RPBE//rev-vdW-DF2 gives *Mo(C6H6) → *Mo + *C6H6 on Mo(321) (remark: the barrier may be far too high, as the path may not begin at the reactant's lowest pose; DFT didn't follow the whole path) an activation barrier from the adsorbed reactant of 0.90 eV.
RPBE//rev-vdW-DF2 gives the reaction CNH* → NH* + C* on Ni/Si-terminated NiSi(010) (axes b < a < c) an activation barrier from the adsorbed reactant of 1.19 eV.